Computed values

r2SCAN meta-GGA run on MgCoRh2N [No. 123] finished: g(EF) = 0.55 per eV per atom
HSE06 hybrid DFT run on orthorhombic niobium oxyphosphate [No. 62] finished: theoretical VBM–CBM gap = 3.76 eV